First-principles data

- SrZn2O3 [Immm]: PBEsol+U mh* (harmonic average over directions) 1.061 m_0
- SnSiGe2 [Pm]: r²SCAN formation enthalpy 0.08 eV per atom
- CuBC4N4 (copper(I) tetracyanoborate) [P-43m], ε_biax = +2.4% in the (111) plane: r²SCAN+D3(BJ) atomic volume 15.6 Å^3/atom
- Rb2TlI3 [Immm]: DD-RSH-CAM theoretical band gap 5.23 eV